Simulation summary

* alpha-quartz silica (#152): GW (G0W0 from PBE) calculated band gap 8.74 eV; vs measured: band gap = 9.0 eV (quartz, approximate)
* hawleyite (cadmium sulfide), (111)-plane biaxial strain: -1.5%: GLLB-SC calculated band gap 2.33 eV; vs measured: unstrained CdS (sphalerite, F-43m): band gap = 2.42 eV (298 K)
* Si3 V1 (#139): LDA calculated band gap 0.00 eV
* frankdicksonite (barium fluoride), at 4 GPa: GW (G0W0 from LDA) calculated band gap 10.25 eV; vs measured: BaF2 (Fm-3m) at ambient pressure: band gap = 10.5 eV
* body-centered cubic rubidium, (001)-plane biaxial strain: +1.6%: PBE+SOC calculated band gap 0.00 eV; vs measured: unstrained Rb (Im-3m): band gap = 0 eV (a metal, no gap)
* BeZn2S2Se (P3m1): HSE06@PBE calculated band gap 3.13 eV
* α-beryllium sulfate, ε$_{biax}$ = +2.4% in the (001) plane, all other strains zero: PBEsol calculated band gap 6.92 eV
* alpha-Sn (Fd-3m), -3% biaxial strain in the (001) plane, other dimensions held: LDA calculated band gap 0.00 eV; vs measured: unstrained Sn (α, Fd-3m): band gap = 0.0 eV (0 K)